Calculated properties

- Pb<sub>2</sub>TeS in P4/mmm: DFT-PBE enthalpy of mixing ΔH<sub>mix</sub> from the Fm-3m end members PbS and PbTe 86.41 meV atom⁻¹